Computed values

PBEsol at r2SCAN's lattice run on alpha-aluminium oxide, (C_O + C_O) complex, charge state -2, C1 symmetry finished: average C–Al bond length (3 bonds) for the defect C atom farther from its nearest Al = 1.919 Å, mean C–Al distance over 3 neighbors of the defect C with the shorter nearest-Al distance = 1.898 Å